Calculated properties

* cubic Al4AsP3 in P-43m, #215: DFT-r2SCAN mean electron mass 0.30 electron masses